Crystal & Symmetry & Theory & Result \\
\hline
alpha-Mg$_4$B$_2$S$_6$O$_{25}$ & - & DFT (r2SCAN) & one-dimensional rms displacement of Mg atoms at 0 K 0.052 Å; one-dimensional rms displacement of B atoms at 0 K 0.052 Å; one-dimensional rms displacement of S atoms at 0 K 0.040 Å; one-dimensional rms displacement of O atoms at 0 K 0.060 Å \\
Bi$_2$Ca$_2$Sr$_2$O & No. 139 & r²SCAN+rVV10 & one-dimensional rms displacement of Sr atoms at 0 K 0.045 Å; one-dimensional rms displacement of Ca atoms at 0 K 0.051 Å; one-dimensional rms displacement of Bi atoms at 0 K 0.034 Å; one-dimensional rms displacement of O atoms at 0 K 0.066 Å \\
MgZnMnO4 & Imma, #74 & r²SCAN+U & one-dimensional rms displacement of Mg atoms at 0 K 0.047 Å; one-dimensional rms displacement of Zn atoms at 0 K 0.040 Å; one-dimensional rms displacement of Mn atoms at 0 K 0.034 Å; one-dimensional rms displacement of O atoms at 0 K 0.050 Å \\
layered lithium cobaltate & No. 166 & r²SCAN+U & one-dimensional rms displacement of Li atoms at 0 K 0.085 Å; one-dimensional rms displacement of Co atoms at 0 K 0.032 Å; one-dimensional rms displacement of O atoms at 0 K 0.048 Å \\
BaMoO3(SeO3) & P21/c & DFT (r2SCAN) & one-dimensional rms displacement of Ba atoms at 0 K 0.041 Å; one-dimensional rms displacement of Mo atoms at 0 K 0.036 Å; one-dimensional rms displacement of Se atoms at 0 K 0.039 Å; one-dimensional rms displacement of O atoms at 0 K 0.064 Å \\
Ca$_5$SrTe$_6$ & No. 12 & r²SCAN+rVV10 & one-dimensional rms displacement of Sr atoms at 0 K 0.044 Å; one-dimensional rms displacement of Ca atoms at 0 K 0.055 Å; one-dimensional rms displacement of Te atoms at 0 K 0.040 Å \\
NbCuK$_2$Se$_4$ & No. 70 & r²SCAN+rVV10 & one-dimensional rms displacement of K atoms at 0 K 0.071 Å; one-dimensional rms displacement of Cu atoms at 0 K 0.053 Å; one-dimensional rms displacement of Nb atoms at 0 K 0.039 Å; one-dimensional rms displacement of Se atoms at 0 K 0.051 Å \\
pyrochlore terbium stannate & - & DFT (r2SCAN) & one-dimensional rms displacement of Tb atoms at 0 K 0.032 Å; one-dimensional rms displacement of Sn atoms at 0 K 0.028 Å; one-dimensional rms displacement of O atoms at 0 K 0.054 Å \\
CrMnGeO$_6$ & No. 102 & r²SCAN+U & one-dimensional rms displacement of Mn atoms at 0 K 0.033 Å; one-dimensional rms displacement of Cr atoms at 0 K 0.034 Å; one-dimensional rms displacement of Ge atoms at 0 K 0.033 Å; one-dimensional rms displacement of O atoms at 0 K 0.050 Å \\
SnMg$_3$Te$_4$ & No. 13 & r²SCAN+rVV10 & one-dimensional rms displacement of Mg atoms at 0 K 0.069 Å; one-dimensional rms displacement of Sn atoms at 0 K 0.044 Å; one-dimensional rms displacement of Te atoms at 0 K 0.042 Å \\
Y$_2$GeTe$_4$ & No. 12 & r²SCAN+rVV10 & one-dimensional rms displacement of Y atoms at 0 K 0.044 Å; one-dimensional rms displacement of Ge atoms at 0 K 0.057 Å; one-dimensional rms displacement of Te atoms at 0 K 0.041 Å \\
Pd$_{25}$Ge$_9$ & No. 147 & DFT (r2SCAN) & one-dimensional rms displacement of Pd atoms at 0 K 0.040 Å; one-dimensional rms displacement of Ge atoms at 0 K 0.042 Å \\
K2Al(SO4)F3 & Pbcn & DFT (r2SCAN) & one-dimensional rms displacement of K atoms at 0 K 0.064 Å; one-dimensional rms displacement of Al atoms at 0 K 0.047 Å; one-dimensional rms displacement of S atoms at 0 K 0.045 Å; one-dimensional rms displacement of O atoms at 0 K 0.065 Å; one-dimensional rms displacement of F atoms at 0 K 0.063 Å \\
VGaO$_3$ & No. 63 & r²SCAN+U & one-dimensional rms displacement of Ga atoms at 0 K 0.036 Å; one-dimensional rms displacement of V atoms at 0 K 0.036 Å; one-dimensional rms displacement of O atoms at 0 K 0.051 Å \\
Cu$_2$Na$_2$TeO$_6$ & No. 12 & DFT (r2SCAN) & one-dimensional rms displacement of Na atoms at 0 K 0.062 Å; one-dimensional rms displacement of Cu atoms at 0 K 0.042 Å; one-dimensional rms displacement of Te atoms at 0 K 0.029 Å; one-dimensional rms displacement of O atoms at 0 K 0.055 Å \\
Cs2LiVS4 & Fddd & r²SCAN+rVV10 & one-dimensional rms displacement of Cs atoms at 0 K 0.053 Å; one-dimensional rms displacement of Li atoms at 0 K 0.093 Å; one-dimensional rms displacement of V atoms at 0 K 0.047 Å; one-dimensional rms displacement of S atoms at 0 K 0.063 Å \\